DFT results

We ran r²SCAN+rVV10 on the V$_\text{Rb}^{0}$ defect in RbNiC$_{2}$N$_{2}$Br (space group I4/mmm) (28-atom cell) and found that its net spin moment of the cell is 3 μB and its largest spin moment on one atom is 1.534 μB.
When the (110) face of TaPd (space group P4/mmm) (9.8 Å film) is calculated with HISS, the computed band gap is 0.00 eV.
When the Cu$_\text{Ga}^{0}$ defect in LaCuZnGa$_{2}$ (space group I$\bar{4}$m2) (25-atom cell) is calculated with DFT (r2SCAN), the density of states within about 0.4 eV of the Fermi level is 0.470 states/eV per atom.
When the (11$\bar{2}$0) face of CrNbCN (space group R3m) (9.2 Å film) is calculated with hybrid DFT (HSE06), the net magnetic moment is 0.49 μB/atom.
We ran HISS on the Se$_\text{i}^{0}$ defect in Sr$_{3}$SeTe$_{2}$ (space group P$\bar{3}$m1) (24-atom cell) and found that its computed widest gap near the Fermi level is 2.821 eV and its computed gap between filled and empty levels is 2.821 eV.
When the V$_\text{Ta}^{0}$ defect (next to 4 Al, 4 Ru and 4 Ta) in Ta$_{3}$Ru$_{2}$Al (space group P4/mmm) (24-atom cell) is calculated with PBEsol+DMFT, the largest lasting moment of a d shell in the paramagnet is 0.083 μB and the largest instantaneous moment of a d shell is 1.506 μB.
We ran hybrid DFT (HSE06) on the (110) face of TiVO$_{4}$ (space group C222$_{1}$) (9.2 Å film) (remark: doubtful: the cells may differ in a second way, such as a distortion that only some of them made, so their differences needn't come from the stated change) and found that its electron affinity is 4.23 eV.
When the Ru$_\text{Zn}$ defect in chalcopyrite ZnSnP$_{2}$ (space group I$\bar{4}$2d) (1 in 8) is calculated with DFT (PBEsol) (remark: doubtful), the substitution energy is 1.10 eV.